DFT results

Co-Cu compound Co$_2$Cu$_5$ (space group R$\bar{3}$m), (11$\bar{2}$0) surface, t$_{film}$ = 3.7 Å | r²SCAN | mean NN distance: 2.389 angstrom | film thickness (nucleus to nucleus): 2.426 angstrom | min. internuclear distance: 2.193 angstrom
Ca-Cu-Al compound CaCu$_2$Al$_2$ (space group P4/nmm), (100) surface, t$_{film}$ = 6.2 Å | r²SCAN (remark: doubtful) | electronic DOS in a window of about ±0.2 eV centered on the Fermi energy: 0.428 states/eV per atom
Ba$_4$Zn$_2$Bi$_3$Sb (barium zinc bismuth antimonide) (space group Cm) | PET-OMat-S (machine-learned potential) | S-wave velocity of the polycrystalline material: 1.543 km/s | Θ$_D$ (elastic): 150.9 K
La$_2$Sc$_2$Sb$_2$P(100) slab (space group I4/mmm), t$_{film}$ = 7.2 Å | HSE (remark: doubtful: it includes the strain energy of another functional's geometry) | surface energy γ: 0.83 J m⁻²